Computed values

Calculations on a van der Waals bilayer of WSSe in AbA BcB registry with the Se sides of its two Se-W-S layers facing each other (under a vertical pressure of 2 GPa, sites lettered from the bottom, anions in capitals) with HSE06 on r2SCAN+rVV10 geometries (remark: not checked against measurements) yield an energy separation of the two uppermost valence bands at the K point of 72 meV and an electrostatic potential offset Δφ of the upper layer relative to the lower (averaged over atomic positions) of -53.8 mV.